Computed values

gaseous MnO(OH), name: hydroxooxomanganese by r2SCAN-D4//ωB97X-D3(BJ) (remark: not checked against measurements) -> vertical ionization energy 9.48 eV, adiabatic ionization energy 8.92 eV, vertical electron affinity 1.77 eV, adiabatic electron affinity 1.94 eV, anion vertical detachment energy 2.08 eV
gaseous InCl(NH2)2, name: diamidochloroindium by B2GP-PLYP-D3(BJ)//ωB97X-D3(BJ) (remark: not checked against measurements) -> vertical ionization energy 9.53 eV, adiabatic ionization energy 8.88 eV, vertical electron affinity 0.15 eV, adiabatic electron affinity 1.09 eV, anion vertical detachment energy 2.18 eV